We ran PET-OMat-S (machine-learned potential) on tetragonal Ni$_{2}$LuSi$_{2}$ (I4/mmm) (ε_[100] = +2%, uniaxial) and found that its lowest ω$_{opt}$(Γ) (< 0 if imaginary) is 130.0 cm^-1.